Calculated properties

Compound & Space group & Case & Method & Result \\
\hline
Bi1 Sb3 Te6 & #6 & two-dimensional (2D) nanosheet, 1 layer & r2SCAN+rVV10 & ionization energy 5.2 eV \\
Co-Al compound Co$_2$Al$_5$ & #194 & Co$_\text{i}^{0}$ center, 28-atom cell, Co-rich & PET-OMat-S (machine-learned potential) & formation energy 0.5 eV \\
Pt1 Se3 Te1 Ti1 & #6 & two-dimensional (2D) nanosheet, 1 layer & r2SCAN+D3(BJ) & mean distance to the nearest neighbour 2.506 Å; height between the outermost atoms 3.333 Å; lattice constant a 3.659 Å; lattice constant b 6.115 Å \\
ordered In$_{0.4}$Ga$_{0.6}$N & #160 & Li$_\text{i}^{0}$ center, 30-atom cell, from the pure elements & GGA-PBEsol & formation energy 0.4 eV \\